compound, system, theory, remark, result
amorphous SiO2 with 4.1 OH per nm², "reaction O-H* + WCl5 → O-WCl4* + HCl at a full inhibitor layer of bis(dimethylamino)dimethylsilane (bound by SiMe2(NMe2)2 + H* → SiC4H12N* + C2H7N; 2.1 per nm²), less one molecule per cell,, 1.45 nm² cell, gas at 10 Pa", transition-state theory on r2SCAN+rVV10, not checked against measurements; one patch of a glass that a learned potential made; the reference layer relaxed to a lower form; the slab has a lower form; with estimated vibrations, "Arrhenius E_a of the reaction from the adsorbed state at 400 °C 1.04 eV; lg(A/s⁻¹) for the forward reaction of the adsorbed reactant, T = 400 °C 13.2; base-10 logarithm of the unimolecular rate constant from the adsorbed state in s⁻¹ at 400 °C 5.4; log10 of the backward rate constant (s⁻¹) at 400 °C 9.3; log10 of the fraction of impinging molecules that react at 400 °C -5.4"
amorphous Al₂O₃ with 7.2 OH/nm², "reaction WF6 → WF5* + F* at a full inhibitor layer of bis(dimethylamino)dimethylsilane (bound by SiMe2(NMe2)2 + H* → SiC4H12N* + C2H7N; 1.8 per nm²), 1.11 nm² surface unit cell, gas-phase pressure of 10 Pa", transition-state theory on r2SCAN+rVV10, "not checked against measurements; from a constrained structure, not a true saddle; one patch of a glass that a learned potential made; other bonds change too; the slab has a lower form; the top may be a constrained point on the way into the layer; with estimated vibrations", "Arrhenius E_a of the reaction from the adsorbed state at 400 °C 0.23 eV; lg(A/s⁻¹) for the forward reaction of the adsorbed reactant, T = 400 °C 11.8; base-10 logarithm of the unimolecular rate constant from the adsorbed state in s⁻¹ at 400 °C 10.1; log10 of the fraction of impinging molecules that react at 400 °C -3.6"
clean Mo(110) surface, "reaction [CH3O3S]* + Mo(CO)6 → [CH3O3S]Mo(CO)5* + CO at a full inhibitor layer of methanesulfonic acid (bound by MeSO3H → CH3SO3* + ½ H2; 5.9 per nm²), 1.54 nm² surface unit cell, gas-phase pressure of 10 Pa", transition-state theory on rev-vdW-DF2//r2SCAN+rVV10, not checked against measurements; with estimated vibrations, Arrhenius E_a of the reaction from the adsorbed state at 250 °C 1.29 eV; base-10 logarithm of the unimolecular rate constant from the adsorbed state in s⁻¹ at 250 °C -3.5; log10 of the backward rate constant (s⁻¹) at 250 °C 5.4; log10 of the fraction of impinging molecules that react at 250 °C -17.3
"native oxide of tungsten, modeled as amorphous WO₃ with 4.1 OH per nm²", "reaction O-H* + Ru(tmm)(CO)3 → O-Ru(CO)3(tmm·H)* (Ru(tmm)(CO)3 = tricarbonyl(trimethylenemethane)ruthenium) at a full inhibitor layer of (dimethylamino)trimethylsilane (bound by SiMe3(NMe2) + H* → SiC3H9* + C2H7N; 2.7 per nm²), 1.46 nm² surface unit cell, gas-phase pressure of 10 Pa", transition-state theory on rev-vdW-DF2//r2SCAN+rVV10, not checked against measurements; a higher saddle may lie on the way; one patch of a glass that a learned potential made; with estimated vibrations, "Arrhenius E_a of the reaction from the adsorbed state at 250 °C 3.04 eV; base-10 logarithm of the unimolecular rate constant from the adsorbed state in s⁻¹ at 250 °C -16.3; log10 of the backward rate constant (s⁻¹) at 250 °C 12.3; log10 of the forward rate per site in s⁻¹ at 250 °C, ignoring the reverse reaction -26.7"
amorphous MoO3 with 4.1 OH per nm² (a model of molybdenum's native oxide), "reaction O-H* + MoO2Cl2 → O-MoO2Cl* + HCl at a full inhibitor layer of (dimethylamino)trimethylsilane (bound by SiMe3(NMe2) + H* → SiC3H9* + C2H7N; 2.7 per nm²), less one molecule per cell,, 1.46 nm² cell, gas at 10 Pa", transition-state theory on ωB97M-V//r2SCAN+rVV10, "not checked against measurements; from a constrained structure, not a true saddle; one patch of a glass that a learned potential made; with estimated vibrations", Arrhenius E_a of the reaction from the adsorbed state at 400 °C 0.88 eV; base-10 logarithm of the unimolecular rate constant from the adsorbed state in s⁻¹ at 400 °C 6.6; log10 of the fraction of impinging molecules that react at 400 °C -4.5
clean W(110) surface, "reaction PhCOOH → C7H5O2* + H* (by O-H scission; PhCOOH = benzoic acid), 1.13 nm² surface unit cell, gas-phase pressure of 10 Pa", transition-state theory on optB88-vdW//r2SCAN+rVV10, r2SCAN+rVV10 missed its lab check on sticking probabilities, Arrhenius E_a of the reaction from the adsorbed state at 250 °C 0.27 eV; base-10 logarithm of the unimolecular rate constant from the adsorbed state in s⁻¹ at 250 °C 10.4; log10 of the backward rate constant (s⁻¹) at 250 °C -2.4; log10 of the fraction of impinging molecules that react at 250 °C 0.0
clean Ru(0001) surface, "reaction Ru(tmm)(CO)3 → Ru(tmm)(CO)2* + CO* (Ru(tmm)(CO)3 = tricarbonyl(trimethylenemethane)ruthenium) at a full inhibitor layer of N,N-dimethylaniline (bound by PhNMe2 → C8H10N* + ½ H2; 1.9 per nm²), 1.57 nm² surface unit cell, gas-phase pressure of 10 Pa", transition-state theory on rev-vdW-DF2//r2SCAN+rVV10, "not checked against measurements; from a constrained structure, not a true saddle; the inhibitors move aside, over an unknown barrier; the top may be a constrained point on the way into the layer; with estimated vibrations", Arrhenius E_a of the reaction from the adsorbed state at 250 °C 1.34 eV; base-10 logarithm of the unimolecular rate constant from the adsorbed state in s⁻¹ at 250 °C -0.5; log10 of the backward rate constant (s⁻¹) at 250 °C -4.3; log10 of the fraction of impinging molecules that react at 250 °C -14.6
"Si(100)-2×1:H, with a single H on every dimer atom", "reaction Si-H* + SiH3(NSi2H6) → Si-SiH3* + disilazane, 1.18 nm² surface unit cell, gas-phase pressure of 10 Pa", transition-state theory on r2SCAN+rVV10, this method missed its lab check on sticking probabilities, "Arrhenius E_a of the reaction from the adsorbed state at 250 °C 1.71 eV; lg(A/s⁻¹) for the forward reaction of the adsorbed reactant, T = 250 °C 11.9; base-10 logarithm of the unimolecular rate constant from the adsorbed state in s⁻¹ at 250 °C -4.6; log10 of the backward rate constant (s⁻¹) at 250 °C -1.7; log10 of the fraction of impinging molecules that react at 250 °C -18.5"
clean Cu(111) surface, "reaction Hf(OiPr)4 → C12H27HfO4* + H* (by C-H scission; Hf(OiPr)4 = tetraisopropoxohafnium) at a full inhibitor layer of aniline (bound by aniline → C6H6N* + ½ H2; 5.4 per nm²), less one molecule per cell,, 1.48 nm² surface unit cell, gas-phase pressure of 10 Pa", transition-state theory on rev-vdW-DF2//r2SCAN+rVV10, not checked against measurements; with estimated vibrations, Arrhenius E_a of the reaction from the adsorbed state at 250 °C 1.85 eV; base-10 logarithm of the unimolecular rate constant from the adsorbed state in s⁻¹ at 250 °C -5.9; log10 of the backward rate constant (s⁻¹) at 250 °C 7.9; log10 of the fraction of impinging molecules that react at 250 °C -19.2
amorphous Si3N4 with 4.3 NH2 and 4.3 NH per nm², "reaction N-H* + Hf(NO3)4 → N-Hf(NO3)3* + HNO3 at a full inhibitor layer of acetic acid (bound by AcOH + NH2* → C2H3O2* + NH3; 4.3 per nm²), 1.16 nm² cell, gas at 10 Pa", transition-state theory on r2SCAN+rVV10, "not checked against measurements; from a constrained structure, not a true saddle; its edge-sharing tetrahedra may be unusually reactive; one patch of a glass that a learned potential made; the slab has a lower form; with estimated vibrations", "Arrhenius E_a of the reaction from the adsorbed state at 250 °C 1.69 eV; lg(A/s⁻¹) for the forward reaction of the adsorbed reactant, T = 250 °C 13.1; base-10 logarithm of the unimolecular rate constant from the adsorbed state in s⁻¹ at 250 °C -3.2; log10 of the backward rate constant (s⁻¹) at 250 °C 12.4; log10 of the fraction of impinging molecules that react at 250 °C -11.5"
amorphous HfO2 with 6.7 OH per nm², "reaction O-H* + HfCp2Me2 → O-Hf(C5H5)2Me* + CH4 (HfCp2Me2 = bis(cyclopentadienyl)dimethylhafnium), 1.19 nm² cell, gas at 10 Pa", transition-state theory on ωB97M-V//r2SCAN+rVV10, r2SCAN+rVV10 missed its lab check on sticking probabilities; one patch of a glass that a learned potential made, Arrhenius E_a of the reaction from the adsorbed state at 250 °C 0.91 eV; base-10 logarithm of the unimolecular rate constant from the adsorbed state in s⁻¹ at 250 °C 2.5; log10 of the backward rate constant (s⁻¹) at 250 °C -11.9; log10 of the fraction of impinging molecules that react at 250 °C -3.7
amorphous Ta2O5 with 4.7 OH per nm², "reaction O-H* + Ru(tmm)(CO)3 → O-Ru(CO)3(tmm·H)* (Ru(tmm)(CO)3 = tricarbonyl(trimethylenemethane)ruthenium), 1.27 nm² cell, gas at 10 Pa", transition-state theory on rev-vdW-DF2//r2SCAN+rVV10, this method missed its lab check on sticking probabilities; a lower path may exist; one patch of a glass that a learned potential made; the slab has a lower form, "Arrhenius E_a of the reaction from the adsorbed state at 250 °C 0.96 eV; base-10 logarithm of the unimolecular rate constant from the adsorbed state in s⁻¹ at 250 °C 3.7; log10 of the backward rate constant (s⁻¹) at 250 °C 5.0; log10 of the forward rate per site in s⁻¹ at 250 °C, ignoring the reverse reaction -3.5"
bare TiN(100) slab, "reaction RuCp2 → C10H9Ru* + H* (by C-H scission, with the H going to the surface's N; RuCp2 = bis(cyclopentadienyl)ruthenium) at a full inhibitor layer of acetylacetone (enol) (bound by Hacac → C5H7O2* + ½ H2; 3.4 per nm²), less one molecule per cell,, 1.78 nm² surface unit cell, gas-phase pressure of 10 Pa", transition-state theory on rev-vdW-DF2//r2SCAN+rVV10, not checked against measurements; with estimated vibrations, "Arrhenius E_a of the reaction from the adsorbed state at 250 °C 2.36 eV; base-10 logarithm of the unimolecular rate constant from the adsorbed state in s⁻¹ at 250 °C -10.0; log10 of the backward rate constant (s⁻¹) at 250 °C 9.1; log10 of the forward rate per site in s⁻¹ at 250 °C, ignoring the reverse reaction -18.6"
"Cu native-oxide surrogate, Cu₂O(100) with 5.6 bridging OH per square nanometer", "reaction Ru(EtCp)2 → C14H17Ru* + H* (by C-H scission, and then H2O leaves to the gas; Ru(EtCp)2 = bis(ethylcyclopentadienyl)ruthenium) at a full inhibitor layer of (dimethylamino)trimethylsilane (bound by SiMe3(NMe2) + H* → SiC3H9* + C2H7N; 2.8 per nm²), 1.43 nm² surface unit cell, gas-phase pressure of 10 Pa", transition-state theory on optB88-vdW//r2SCAN+rVV10, "not checked against measurements; a higher saddle may lie on the way; a surface atom is drawn up, over an unknown barrier; an unconfirmed saddle; with estimated vibrations", Arrhenius E_a of the reaction from the adsorbed state at 250 °C 2.93 eV; base-10 logarithm of the unimolecular rate constant from the adsorbed state in s⁻¹ at 250 °C -14.2; log10 of the backward rate constant (s⁻¹) at 250 °C 8.8; log10 of the fraction of impinging molecules that react at 250 °C -28.8